## MgCdZn2S4 (space group P3m1), +3% uniaxial strain along [0001]
DFT (PBEsol) results
average volume per atom: 22 Å³ per atom